LuAcAg2 intermetallic (space group Fm-3m, #225); DFT-r2SCAN; net spin moment 0.00 Bohr magnetons per atom
palladium boride PdB (space group P6_3/mmc, #194); DFT-PBE; net spin moment 0.00 Bohr magnetons per atom